First-principles data

AgNCS (P21/m) by DFT (LDA) (remark: doubtful: it includes the strain energy of another functional's geometry) -> enthalpy of formation 0.3 eV atom⁻¹ [observed: AgNCS (thiocyanate, C2/c): formation enthalpy = 21 kcal/mol (298 K)]
MgBeZn4Se6 (P3m1) by PET-OMat-S (machine-learned potential) -> enthalpy of formation -0.8 eV atom⁻¹